{"compound": "InGaAsSb", "space_group": "P3m1", "system": "Ti substituting for Ga, 1 in 9", "method": "SevenNet-l3i5 (machine-learned potential)", "substitution energy [eV]": 0.2}
{"compound": "Nb₅Te₄", "space_group": "I4/m, No. 87", "system": "point defect Ni_Nb (7-fold site), 1 in 15", "method": "MACE-MPA-0 (machine-learned potential)", "substitution energy [eV]": 0.3}